First-principles data

Crystal	Symmetry	Case	Functional	Result
SrGaSnH	P3m1	-	DFT-PBEsol	second-order elastic constant C33 53.46 GPa; second-order elastic constant C44 32.76 GPa; Poisson's ratio (Voigt–Reuss–Hill average) 0.195; longitudinal acoustic velocity (polycrystalline average) 4.062 km s⁻¹; isotropic aggregate VS 2.501 km s⁻¹; ΘD (elastic) 296.7 K
ε-titanium hydride	I4/mmm	+3.38% shear strain between [001] and [110]	RPBE	wavenumber of the lowest-lying optical phonon at the Brillouin zone centre (negative if imaginary) 1036 cm-1
Li3Au	Fm-3m	-1.5% uniaxial strain along [001]	DFT-r2SCAN	uniaxial stress (+ tensile, − compressive) -0.153 GPa
MgBe2N2	P-3m1	+0.5% uniaxial strain along [0001]	PET-MAD-S 1.6 (machine-learned potential)	average κL at 300 K 35.52 W m-1 K-1; κph(300 K) perpendicular to the c axis 40.64 W m-1 K-1; c-axis lattice thermal conductivity at 300 K 25.29 W m-1 K-1; κl,avg (300 K, no isotope scattering) 37.28 W m-1 K-1
TiAgIr2	P4/mmm	-	revPBE	density of states within about 0.2 eV of the Fermi energy 0.777 states/eV per atom; mean magnitude of the group velocity on the Fermi surface 3.105 10⁵ m/s
Ti2AlN	P63/mmc	-	DFT-PBEsol	volume 12.9 Å³/atom
RbN3	P4/mmm	-	SCAN	volume 19.1 Å³/atom
cristobalite-like boron phosphate	-	+2% biaxial strain in the (100) plane	GLLB-SC	calculated energy gap 11.66 eV
magnesium germanium nitride	R3m	-	DFT-PBE	wavenumber of the lowest-lying optical phonon at the Brillouin zone centre (negative if imaginary) 152.5 cm-1
Ga2AlN3	I-4m2	-0.5% biaxial strain in the (001) plane	DFT-PBEsol	lattice parameter a 3.140 angstrom; lattice parameter c 13.42 angstrom; mass per unit volume 5.231 g/cm³; average nearest-neighbor distance 1.919 angstrom; smallest first-neighbour distance of aluminum 1.895 angstrom; d_max from Al to its first coordination shell 1.895 angstrom
RuIrNiAl3	P4mm	-	DFT (LDA)	density of states within about 0.2 eV of the Fermi energy 0.267 states/eV per atom
Al3PSb2	I-4m2	+3.38% shear strain between [001] and [100]	DFT-PBEsol	average nearest-neighbor distance 2.528 angstrom; smallest first-neighbour distance of antimony 2.620 angstrom; d_max from Sb to its first coordination shell 2.651 angstrom